At the DFT (r2SCAN) level, TiSn2SiO8 in P3m1 (remark: doubtful: the cell and its end members may not have kept one structure) shows an E<sub>mix</sub> (ref. TiSi<sub>3</sub>O<sub>8</sub> and TiSn<sub>3</sub>O<sub>8</sub>, both P3m1) of 9.812 meV/atom. At the SevenNet-l3i5 (machine-learned potential) level, TiSnSi2O8 in P3m1 (remark: doubtful: the cell and its end members may not have kept one structure) shows an E<sub>mix</sub> (ref. TiSi<sub>3</sub>O<sub>8</sub> and TiSn<sub>3</sub>O<sub>8</sub>, both P3m1) of 2.012 meV/atom.